Computed values

formula & case & functional & remark & +1/0 CTL referenced to the VBM of amorphous SiO$_{2}$ [eV] & trap depth below the conduction band of amorphous SiO$_{2}$, +1/0 transition [eV] & 0/-2 trap level above the valence band edge of 4H-SiC [eV] & E$_{C}$ − ε(0/-2) of 4H-SiC [eV] & 0/-2 CTL referenced to the VBM of amorphous SiO$_{2}$ [eV] & trap depth below the conduction band of amorphous SiO$_{2}$, 0/-2 transition [eV] \\
\hline
V_Si near the interface of SiO$_{2}$ on the 4H polytype of SiC, (1$\bar{1}$00) face & 0.2 Å into 4H-SiC from interface 2, site bonded to 3 C + 1 O & HSE06 & one site in one model; the defect moves or rebonds away from this site; this method missed its lab check & 4.23 & 3.24 & 2.30 & 0.84 & 4.80 & 2.67 \\